Computed values

Within ωB97M-V/SMD//B3LYP-D4, the first transition state in the aqueous cleavage of the Si-N bond of Si(OSiH3)3-NHSiH3 (a cluster model of silicon oxynitride) by HO2⁻ (keeping its O-O bond) (3 further explicit waters, etchant at 1 mol/L, associative path; at this point: Si-O forms) is found to have a Wiberg bond index of the Si–N bond to the leaving group of 0.81, an IAO charge on the central Si atom of 1.84 e, an IAO atomic charge on the departing N atom of -1.18 e and a Wiberg bond order (WBO) of the forming silicon–oxygen bond of 0.17.
interstitial oxygen near the interface between amorphous HfO2 and the underlying amorphous Al2O3 (a-Al2O3 side, 5.5 Å from interface 1, nearest neighbors 1 Al and 1 O (q = +1), 3 Al (q = -2)) was studied in HSE (remark: one site in one model; shallow levels aren't counted), where its q(EF = E_VBM), a-HfO2 equals 1 e and its thermodynamically stable charge state for EF at the a-HfO2 CBM equals -2 e.
Within HSE06 ΔSCF on r2SCAN+rVV10 geometries, a Br atom (in Br3Si; bonded to Si, and to Hf of the surface; one of 2 alike) of reacted SiBr4 (split into Br3Si (on Hf and O) and Br (on Hf)) on bare m-HfO2(-111) surface (adsorbed at an areal density of 0.76/nm²) (remark: its lab check passed, but had no case like this; other products may be lower) is found to have an EB(Br 3d5/2) (adsorbate-free surface E_vac = 0, calibrated to one experimental line) of 75.92 eV.
A vacancy of Zn in zinc-blende ZnSe (F-43m) (net spin 0 μB at charge 0 and 1 μB at charge -1, in a metastable form at charge -1) was studied in DD-r2SCAN, where its trap level Et − Ev (0/-) equals 0.60 eV and its trap depth Ec − Et (0/-) equals 2.21 eV.
gas-phase Sc(N(CH3)2)3 + OH -> Sc(CH3NCH2)(N(CH3)2)2 + H2O was studied in r2SCAN-D4//ωB97X-D3(BJ) (remark: the same calculation in ωB97M-V missed its lab check on activation energies; the saddle lies below the separated products), where its enthalpic barrier at 298 K from infinitely separated reactants along the doublet reaction path equals -235.1 kJ mol⁻¹.
Within transition-state theory on RPBE with r2SCAN+rVV10's prefactor, a single Zn adatom at an A step (with a square microfacet) of Cu(111) (remark: the same calculation in r2SCAN+rVV10 missed its lab check on barriers; the prefactor is assumed, and may be tenfold off) is found to have a single-path rate of adatom descent at the step via atomic exchange at 25 °C of 700000 s⁻¹, a single-path rate of adatom descent at the step via atomic exchange at 100 °C of 1.3e+07 s⁻¹, a single-path rate of adatom descent at the step via atomic exchange at 250 °C of 3.8e+08 s⁻¹ and a single-path rate of adatom descent at the step via atomic exchange at 400 °C of 2.4e+09 s⁻¹.
The band of the scissor of NH2 bonded to Si (one mode per cell) at the reacting site after the step N-H* + SiMe3(NMe2) → N-SiMe3* + HNMe2 on β-Si3N4(10-10) surface terminated with 4.5 NH2 and 4.5 NH per nm² (A_cell = 1.3 nm²) was studied in r2SCAN+rVV10 (remark: not checked against measurements; the product may have lower forms), where its surface-normal component of the infrared intensity per cell equals 7.3 km/mol.
the gas-phase dissociation GaMe(NHtBu) → Ga(NHtBu) + CH3 was studied in CCSD(T)//ωB97X-D3(BJ) (remark: not checked against measurements), where its BDE at 0 K equals 1.09 eV.
A Ga atom (with a share of the trapped electrons; neighbours O at 1.91, 1.92 and 1.99 Å; nearest metal Zn at 2.59 Å; 1.39 Å from the defect) at an O vacancy (charge 0; the missing O was bonded to 1 Ga and 2 Zn; nearest metals Ga at 1.4 Å, Zn at 1.5 Å, Zn at 2.1 Å, Zn at 3.1 Å and In at 3.5 Å) in amorphous In-Ga-Zn oxide (In:Ga:Zn = 2:1:3) was studied in LAK on r2SCAN geometries (remark: such values missed their lab check; a learned potential made the glass), where its gallium-71 quadrupolar coupling C_Q equals -24.2 MHz and its asymmetry ηQ of the quadrupole coupling tensor equals 0.66.
Within HSE, a carbon–calcium defect pair (C_Al–Ca_Al) in corundum (Al2O3) (lowest-energy configuration for each charge state) (remark: not checked against measurements) is found to have a defect relaxation volume in charge state -1 at EF = E_VBM of 14.7 Å3 and a relaxation volume at charge -1, Fermi level at the bottom of the conduction band of 6.5 Å3.
An In atom (bonded to 5 O; to 6 O without the defect; 2.61 Å from the defect) at an O vacancy with one H 2.2 Å away (charge -1; as H on metal; the missing O was bonded to 4 In; the metals nearest to the vacant site are In at 1.8 Å, In at 2.0 Å, In at 2.4 Å, In at 2.6 Å and In at 3.7 Å) in a-In–Ga–Zn–O with cation ratio In:Ga:Zn = 3:1:1 was studied in r²SCAN (remark: not checked against measurements; a learned potential made the glass; it may ionize in a larger cell; metals trap two of the electrons, and in HSE06 such forms are almost never as stable as charge +1; without the cell's charged background, about 0.2 eV higher per unit of positive charge; with the core hole its sign may differ), where its In 1s binding energy shift without final-state effects, relative to the In average in the defect-free film equals 0.16 eV and its ΔEB(In 1s, initial state) with respect to the same site in the defect-free cell equals 0.22 eV.
Tungsten at an interstitial site (W_i) in AsGa (charge +2, spin 1, about C3v symmetry, nucleus: As with 4 Ga at 2.46 to 2.55 Å and 1 W at 2.85 Å, 2.85 Å from the atom with the most spin, mean of 3 alike) was studied in r2SCAN on HSE06 geometries (remark: the isotropic part lacks core polarization; in a test radical the isotropic part was over 25% off the all-electron value), where its isotropic hyperfine coupling to arsenic-75 equals 1.11 MHz and its axial component T of the As-75 hyperfine tensor (A∥ = a_iso + 2T) equals 6.79 MHz.